First-principles data

| compound | case | method | remark | standard ΔG at 25 °C [kJ/mol] |
|---|---|---|---|---|
| aqueous conversion of [Mg(NO3)(OH)(H2O)4] (octahedral, singlet, ligand bound by 1 O) to [Mg(NO3)(OH)(H2O)3] (octahedral, singlet, ligand bound by 2 O) | balanced by liquid water; ligand, in any protonation state: nitrate | LC-ωPBE-D3(BJ)/SMD//B3LYP-D4 with no outer waters | not checked against measurements | -7.5 |